* rhombohedral FrScSe2 (space group R-3m, #166): PBEsol enthalpy of formation -1.55 eV/atom